the asymmetric 41.0° grain boundary (1 -11 7)/(3 -3 1) (Σ57) in bcc Mo was studied in PBEsol + Landauer transport (remark: the same calculation in r2SCAN missed its lab check; a form of nearly equal energy has another resistance), where its specific resistance equals 0.957 fΩ m², its mean electron reflection probability for incidence from the (1 -11 7) grain equals 54.3 %, its mean electron reflection probability for incidence from the (3 -3 1) grain equals 53.9 % and its area-normalised Landauer conductance, G/A equals 0.5650 ×10¹⁵ S/m².
Within r²SCAN+rVV10, atomic F adsorbed on fluorinated α-Al2O3(0001), with 5.1 terminal F and 5.1 bridging F per nm² (coverage 0.73 per nm²) (remark: a bond of the surface opens) is found to have a shortest bond length between an F atom of the adsorbate and an Al atom of the surface of 1.68 Å.
A C atom (bonded to H, N and 2 C; C-N 1.47 Å, C-C 1.52 to 1.53 Å) of gaseous N,N'-diisopropyl-N'',N''-dimethylguanidine (Hguan) (isolated molecule) was studied in PBEsol ΔSCF on r²SCAN+rVV10 geometries, where its C 1s ionization potential (IP, relative to vacuum, aligned to one experimental line) equals 291.52 eV and its shift in C 1s core ionisation energy relative to carbon attached to 4 H in CH₄ gas equals 0.68 eV.
A full inhibitor layer of bis(dimethylamino)dimethylsilane (bound by SiMe2(NMe2)2 + H* → SiC4H12N* + C2H7N) on hydroxylated (-111) surface of monoclinic ZrO₂, with 4.5 bridging OH groups per nm² (2.3 molecules per nm² in a 1.33 nm² surface cell) was studied in optB88-vdW//r²SCAN+rVV10 (remark: r2SCAN+rVV10 missed its lab check on layers' densities and losses), where its mean per-molecule reaction energy (ΔE) equals -1.64 eV and its reaction energy for reinstating the most weakly bound molecule in the layer equals -1.59 eV.
Within rev-vdW-DF2, Ag in place of one Rh atom 4.5 Å below the stepped Rh(211) surface is found to have a Δz of Ag from the topmost clean-surface atoms (positive outward) of -4.53 Å, an off-center displacement of Ag of 0.01 Å, a nearest-neighbor Ag–Rh distance of 2.72 Å, a Bader net atomic charge Q(Ag) of 0.03 e and a maximum relaxation distance of any host atom of 0.06 Å.
the gas-phase reaction BCl(OiPr)2 → BCl(OiPr) + OiPr was studied in a collision-limit estimate on ωB97M(2)//PBE0-D3(BJ) (remark: not checked against measurements), where its log10 k∞ (s⁻¹), upper bound, 200 °C equals -42.5, its log10 k∞ (s⁻¹), upper bound, 300 °C equals -31.4 and its log10 k∞ (s⁻¹), upper bound, 400 °C equals -23.7.
An In atom (bonded to 5 O; 3.54 Å from the defect) at an O vacancy (charge +2; the missing O was bonded to 1 In and 3 Zn; nearest metals In at 2.0 Å, Zn at 2.0 Å, Zn at 2.3 Å, Zn at 3.1 Å and Zn at 3.2 Å) in InGaZnO₄ (amorphous, low density, 4.75 g/cm³) was studied in HSE06 on r²SCAN geometries (remark: such values missed their lab check, which had only other elements; a learned potential made the glass; the sign means little, as η is near 1), where its ¹¹⁵In quadrupole coupling C_Q (eQV_zz/h) equals -226 MHz.
Within r²SCAN+rVV10, polar orthorhombic (Pca21) Hf0.5Zr0.5O2 with Sc on 12.5% of the cation sites and compensating vacancies on 3.12% of the O sites ((111) film at 0% biaxial strain, one quasi-random Hf14Zr14Sc4O62 cell, single domain, axis 1 the long one and 3 along the polarization as counted from fluorite) (remark: not checked against measurements) is found to have a stiffness coefficient C11 of 315 GPa, a stiffness coefficient C22 of 398 GPa, a stiffness coefficient C33 of 406 GPa, a stiffness coefficient C23 of 135 GPa, a stiffness coefficient C13 of 99 GPa and a stiffness coefficient C12 of 142 GPa.
gaseous TaCl5(NMe3)⁺ (doublet, in loosely held pieces, cation of: pentachloro(trimethylamine)tantalum) was studied in ωB97X-D3(BJ), where its Hirshfeld atomic charge of Ta equals 0.62 e, its lowest Cl Hirshfeld atomic charge equals -0.20 e, its highest Hirshfeld charge on any Cl atom equals -0.05 e, its Hirshfeld spin density on Ta equals 0.00 and its Hirshfeld atomic spin population of each Cl equals 0.00.
An Al atom (bonded to 3 O) of gaseous trimethoxoaluminium (Al(OMe)3) (isolated, in vacuum) was studied in RPBE ΔSCF on r²SCAN+rVV10 geometries (remark: its lab check passed, but lacked some of these elements), where its shift in Al 2p3/2 core ionisation energy relative to aluminum attached to 3 Cl in AlCl₃ gas equals -2.27 eV.
Within transition-state theory on rev-vdW-DF2//r²SCAN+rVV10, the reaction [C4H10O3Si]H* + MoCl5 → [C4H10O3Si]MoCl4* + HCl at a full inhibitor layer of butyltrihydroxysilane (bound by Si(nBu)(OH)3 → SiC4H11O3* + ½ H2; 5.4 per nm²) on clean W(110) (1.48 nm² periodic slab, gas held at 10 Pa) (remark: not checked against measurements; each molecule is taken to wait as the bound ion; from a constrained structure, not a true saddle; the adsorbed precursor is ionized, so this holds only at about one per cell; with estimated vibrations) is found to have an Arrhenius Ea of the reaction from the adsorbed state at 400 °C of 2.51 eV and a log10 of the first-order rate constant for reaction of the adsorbed species, in s⁻¹, at 400 °C of -7.4.
Within DFT-HSE06, C on S's site in zinc-blende CdS (F-43m) (remark: a charge may not be stable) is found to have a (-1/-2) charge transition level above the VBM of 1.99 eV and a (-1/-2) charge transition level below the CBM of 0.11 eV.
Within DFT-HSE06, an adatom of Au on free-standing monolayer 2H-WTe2 (remark: such values missed their lab check) is found to have a (+1/0) charge transition level above the VBM of 0.16 eV, a (+1/0) charge transition level below the CBM of 1.37 eV, a position of the +1/0 defect transition level relative to E_vac of -4.84 eV, a (0/-1) charge transition level above the VBM of 1.24 eV, a (0/-1) charge transition level below the CBM of 0.28 eV and a position of the 0/-1 defect transition level relative to E_vac of -3.75 eV.
the decomposition of SiClF₂* into SiClF* and F* over Ni/Si-terminated NiSi(010) (lattice constants ordered b < a < c) was studied in optB88-vdW//rev-vdW-DF2 (remark: not checked against measurements), where its ΔE_rxn (species adsorbed separately) equals -0.47 eV.
HCl adsorbed on the chlorine-terminated Si₀.₅Ge₀.₅(100) surface with a (2×1) dimer reconstruction and a single Cl on each dimer atom (adsorbed without dissociation, 0.82/nm²) was studied in r²SCAN+rVV10 (remark: one random arrangement of the alloy), where its q_ads (Bader, net) equals -0.01 e and its vacuum level shift ΔE_vac due to adsorption equals 0.27 eV.
Within DFT (LDA), rutile-type TiO₂ ((001) thin film strained to match RuO₂ in plane, space group P42/mnm, a ≤ b in the ideal rutile setting) (remark: the same calculation in PBEsol on the r2SCAN+rVV10 structure missed its lab check) is found to have an optical dielectric constant along the a axis of 7.70, an optical dielectric constant along the b axis of 7.70 and a high-frequency dielectric constant along c of 8.69.
Rh_5 adsorbed on O-for-N substituted TiN(111) (the next N layer fully replaced by O) (before reaction with the surface) was studied in DFT-PBEsol (remark: the same calculation in r2SCAN+rVV10 missed its lab check; rests on an intact structure that is metastable against reacting with the surface; the program warned about an electronic state; an idealized termination), where its energy of the heaped or upright form less the flat-lying form equals -1.66 eV.
An O atom (in CO; bonded to C; one of 2 alike) of reacted Mo(CO)6 (split into C4MoO4 (on Ir) and 2 × CO (on Ir)) on clean Ir(111) (at a coverage of 0.98/nm²) was studied in r²SCAN ΔSCF on r²SCAN+rVV10 geometries (remark: not checked against measurements; other products may be lower), where its core-level shift (CLS) of O 1s, after addition of the surface's pre-adsorption work function, with respect to O bound to C in the free hexacarbonylmolybdenum(0) molecule equals -2.19 eV, its initial-state part of the O 1s shift (relative to O bonded to C in gaseous hexacarbonylmolybdenum, after adding the adsorbate-free surface's work function) equals -0.11 eV and its final-state (screening) part of the O 1s shift (relative to O bonded to C in gaseous hexacarbonylmolybdenum, after adding the adsorbate-free surface's work function) equals -2.08 eV.
Within r²SCAN+rVV10, 4H-BaCeO₃ (relaxed to zero stress, P31c symmetry) (remark: not checked against measurements; the 4H hexagonal cell's phonons weren't tested) is found to have a smallest of the lattice parameters a, b and c of 6.338 Å, a second-longest unit-cell edge of 6.338 Å, a length of the longest cell axis of 10.774 Å, a volume per f.u. of 93.69 Å3 and a maximum displacement from an ideal lattice site of 1.00 Å.
Within a collision-limit estimate on ωB97M-V//PBE0-D3(BJ), the gas-phase reaction MoCl5Br → MoCl5 + Br (remark: not checked against measurements; unsure, as CCSD(T) disagrees; at the collision or kT/h limit) is found to have a log10 k∞ (s⁻¹), upper bound, 200 °C of 13.0, a log10 k∞ (s⁻¹), upper bound, 300 °C of 13.1 and a log10 k∞ (s⁻¹), upper bound, 400 °C of 13.1.
AlI₃ adsorbed on the Cu(111) surface was studied in optB88-vdW//rev-vdW-DF2 (remark: the same calculation in rev-vdW-DF2 missed its lab check on binding energies), where its G_ads (harmonic), 10 Pa, 200 °C equals -1.04 eV, its G_ads (harmonic), 10 Pa, 300 °C equals -0.78 eV and its G_ads (harmonic), 10 Pa, 400 °C equals -0.52 eV.
Within HSE06 on r²SCAN+rVV10 geometries, wurtzite GaN with Y on 8.33% of the cation sites ((0001) film at +3% biaxial strain, one quasi-random Ga44Y4N48 cell, uniform polarization reversal through the layered hexagonal structure) is found to have a computed band gap Eg (at the transition state) of 2.66 eV.
interstitial H in amorphous In-Ga-O with an In/Ga atomic ratio of 2/1 (independent structural model 6 with 180 atoms) was studied in HISS (remark: a learned potential made the glass; not checked against measurements), where its (+1/-1) CTL below the CBM (minimum-energy site for each charge, hydridic H only at -1) equals -0.69 eV and its +1/-1 transition level depth below the conduction band edge, from the global-minimum site of each charge state equals -0.21 eV.
Within r²SCAN+rVV10//rev-vdW-DF2, CH₃N(CH₃)CH₂CHCH₂ on Al-terminated θ-CuAl₂(001) (remark: the same calculation in rev-vdW-DF2 missed its lab check on binding energies) is found to have a G_ads (harmonic), 10 Pa, 200 °C of -0.52 eV, a G_ads (harmonic), 10 Pa, 300 °C of -0.21 eV and a G_ads (harmonic), 10 Pa, 400 °C of 0.09 eV.
Within HSE06-D3(BJ)//r²SCAN+rVV10 with a CCSD(T) cluster correction, the etch step (*Si)Si(OH)3 + H2O(g) → *SiH + Si(OH)4(g) (H2O breaking the last Si-Si back bond; once the site has reacted with 2 H2O) on Si(111), with one H on each top Si atom (1.15 nm² cell) (remark: not checked against measurements) is found to have a reactant adsorption energy (negative if bound) of -0.44 eV.
Within PBEsol (partly with r²SCAN force constants) + T-matrix and Boltzmann transport, Sb on Si's site in beta-Si3N4 (P63/m) (charge -1, Sb relaxed off the site, like an interstitial beside a vacancy, no free-carrier scattering, averaged over directions) (remark: the same calculation in r2SCAN missed its lab check on dopants that give free carriers; the defect's scattering is probably a little low; this method makes the pure crystal's conductivity far too high; a defect's relative effect may be much too large) is found to have a defect density threshold for 10% suppression of κph at T = 300 K of 2.8e+18 cm⁻³ and a defect density threshold for 50% suppression of κph at T = 300 K of 4e+19 cm⁻³.
Within r²SCAN+rVV10, SiMe4 adsorbed on α-cristobalite SiO2(101) with 2.4 OSiMe3 and 2.4 OH per nm² (adsorbed without dissociation, 0.61/nm²) (remark: distant slab atoms move, so it may depend on the cell's size; one of several forms of this termination) is found to have a shortest non-bonded adsorbate H to surface H distance of 2.23 Å.
calcium-doped Hf₀.₅Zr₀.₅O₂ in the polar Pca2_1 phase, Ca on 3.12% of cation sites with compensating V_O on 1.56% of O sites (epitaxial constraint: polar phase (001), biaxial strain 0%, orientation of lowest energy for this phase, 1 SQS, Zr₁₆Hf₁₅CaO₆₃) was studied in DFT-PBEsol (remark: not checked against measurements), where its pseudocubic short-axis length equals 5.039 Å, its intermediate-length cell edge in the pseudocubic setting equals 5.076 Å and its longest pseudocubic axis equals 5.245 Å.
Cu dissolved in TiRu (#221) (rich limits from the elemental reference phases or the onset of spontaneous vacancy formation, neglecting secondary compound phases) was studied in DFT-r2SCAN (remark: this method missed its lab check; this route is in doubt), where its Ru-rich equilibrium activation enthalpy of diffusion via V_Ru, with its most stable site as the zero of energy equals 8.40 eV and its equilibrium Ea for Ru-vacancy-assisted diffusion from the ground-state site, Ti-rich equals 5.21 eV.
Cl in place of one Sc atom 2.6 Å below the Sc-terminated ScSi(010) surface (axes c < a < b, Cl relaxes off the site) was studied in RPBE on rescaled rev-vdW-DF2 geometries (remark: the same calculation in rev-vdW-DF2 missed its lab check on pure metals; run without spin, though it may be magnetic; a whole plane shifted sideways, so it may depend on the slab's size), where its Cl-for-Sc substitutional energy with μ(Cl) = E(HCl, gas) − ½E(H₂, gas) and μ(Sc) = E(solid Sc) per atom equals 4.01 eV.
An In atom (neighbours O at 2.05, 2.05, 2.15, 2.16 and 2.29 Å; nearest metal Zn at 2.98 Å; 5.14 Å from the defect) at an O vacancy (charge +1; the missing O was bonded to 2 In and 1 Ga; nearest metals Ga at 1.8 Å, In at 2.1 Å, In at 2.4 Å, In at 2.8 Å and Ga at 3.4 Å) in amorphous oxide with a metal composition of In:Ga:Zn = 2:1:1 was studied in LAK on r²SCAN geometries (remark: not checked against measurements; a learned potential made the glass; the isotropic part lacks core polarization; this form is never the stable one in HSE06), where its isotropic part of the ¹¹⁵In hyperfine tensor equals 62.3 MHz, its ¹¹⁵In hyperfine coupling tensor principal component (smallest in magnitude) equals 60.0 MHz, its ¹¹⁵In hyperfine coupling tensor principal component (intermediate in magnitude) equals 60.0 MHz and its ¹¹⁵In HFCC (largest-magnitude principal component) equals 66.8 MHz.
Within DD-PBE0 on HSE06 geometries, V_O in MgO (#225) (charge: +1 e, spin state: S = 1/2, approximate point group: m-3m (Oh)) is found to have a spin population summed over all Mg atoms of 0.77 electrons and a spin population summed over all O atoms of 0.24 electrons.